Simulation summary

loss of one H atom from adsorbed CH3CCH to the Al/Sc-terminated Al3Sc(111) surface, leaving CH2CCH* and H* | r2SCAN+rVV10//rev-vdW-DF2 (remark: not checked against measurements) | ΔE_r (each adsorbed species calculated separately) 0.25 eV